crystal  symmetry  system  method  remark  formation energy [eV]
Pt2HgSe3  P-3m1  neutral Se vacancy, 36-atom cell, from the pure elements  DFT (LDA)  -  2.86
InGaMgO4  R3m  neutral Mg vacancy, 28-atom cell, from the pure elements  SevenNet-l3i5+D3(BJ) (machine-learned potential)  -  8.80
Ti₂CN  No. 164  neutral vacancy on the Ti sublattice (next to 3 C and 3 N), vs. pure elements, 48 atoms/cell  DFT-PBEsol  -  6.57
Bi3SbTe6  Cm  neutral Te vacancy (site 5 of 6), 30-atom cell, from the pure elements  PBE+D3(BJ)  -  1.94
ScTaO₄  No. 65  neutral vacancy on the Sc sublattice, -3% biaxial strain in the (100) plane ({110} in the parent tetragonal cell), 24-atom supercell, referenced to the pure elements  DFT-PBEsol  doubtful  14.16
BiSbSeTe₂  No. 1  neutral Sb antisite on the Bi site (next to 4 Se and 2 Te), vs. pure elements, 30 atoms/cell  SevenNet-l3i5+D3(BJ) (machine-learned potential)  -  0.34
AlB2-type TiB2  P6/mmm  neutral Ti vacancy, 24-atom cell, B-rich  DFT-r2SCAN  -  2.24
GaAs  No. 119  neutral As interstitial, biaxially strained by -2% in the (001) plane, supercell of 32 atoms, arsenic-rich  DFT-PBE  doubtful  3.61
SnSiGe₂  No. 156  neutral vacancy on the Sn sublattice, vs. pure elements, 36 atoms/cell  DFT (LDA)  doubtful: it includes the strain energy of another functional's geometry  3.43
IrCuAl₄  No. 97  neutral vacancy on the Ir sublattice, vs. pure elements, 24 atoms/cell  PET-OMat-S (machine-learned potential)  -  2.63
BaFe₂Al₉  No. 191  neutral vacancy on the Al sublattice (2-fold site), vs. pure elements, 24 atoms/cell  DFT-PBEsol  -  2.80
MgCd₃Zn₂O₆  No. 156  neutral vacancy on the O sublattice (site 3 of 6), vs. pure elements, 36 atoms/cell  SevenNet-0 (machine-learned potential)  -  2.61